First-principles data

bare Mo(110), acetone adsorbed, 1.12 nm² cell by r2SCAN+rVV10 (remark: the adsorbed molecule has a nearly broken bond) → nearest-neighbor distance from the molecule's C to surface Mo 2.17 Å, nearest-neighbor distance from the molecule's O to surface Mo 2.14 Å, maximum adsorption-induced C–O bond stretching in the molecule 21 %, Bader charge of the adsorbate -0.93 e